First-principles data

## monoclinic zirconia (P2_1/c), Cl–Ca defect pair (Cl_O–Ca_Zr), charge 0, spin 1/2, on the O site with 3 Zr at a mean 2.09 Å, about C1 symmetry, nucleus: Zr with 7 O at 2.07 to 2.29 Å and 1 Cl at 2.87 Å, 2.13 Å from the atom with the most spin
PBEsol on HSE06 geometries results
remark: this charge is never the stable one
quadrupolar coupling constant of ⁹¹Zr: -24.3 MHz
local spin population from Voronoi analysis: -0.009 electrons